Simulation summary

1. amorphous oxide of In and Ga in the atomic ratio 3:1, O atom (bonded to 4 In; 3.15 Å from the defect) at an O vacancy holding two H (charge +2; as one H on metal and a hydroxyl; the missing O was bonded to 3 In and 1 Ga; nearest metals In at 2.1 Å, Ga at 2.2 Å, In at 2.2 Å, In at 2.5 Å and In at 3.4 Å): HSE06 on r2SCAN geometries (remark: such values missed their lab check; a learned potential made the glass; the sign means little, as η is near 1) nuclear quadrupole coupling constant C_Q of ¹⁷O 2.74 MHz
2. bilayer of α-In2Se3-type Al2Te3 (fourfold side down) in AbBcA AbBcA stacking, atomic planes listed from the bottom, A/B/C for anions and a/b/c for cations: HSE06-D3(BJ) on r2SCAN+rVV10 geometries (remark: not checked against measurements; rough, as the gap is nearly or fully closed) electrostatic potential of the top vacuum region relative to the bottom one -2832.7 mV
3. Y3Al5O12 garnet, Ba-on-Al substitution (Ba_Al), Wyckoff position 24d, 4 O neighbors, mean distance 1.77 Å, chemical potentials referenced to the elemental phases (Δμ_i = 0): HSE06 (remark: not checked against measurements) formation energy (charge +1, Fermi level at VBM) 5.56 eV
4. SiH3SiH2SiH2 adsorbed on Si-terminated tetragonal MoSi2(112) precovered with 5.6 I per nm², 1.24 nm² cell: r2SCAN+rVV10//rev-vdW-DF2 (remark: the same calculation in rev-vdW-DF2 missed its lab check on clean surfaces; the surface itself rearranges; the layer rearranges into a higher form than its reference, and a lower one may exist; the search may have missed a lower arrangement of the layer) formation energy (reference species: SiH4(g), H2(g)) -0.11 eV, change in adsorption energy relative to the clean surface (positive = weaker binding) 0.94 eV